First-principles data

According to r²SCAN, YLi2SbTe2Se2 (space group P2/m, no. 10) has a ΔEf of -1.13 eV per atom.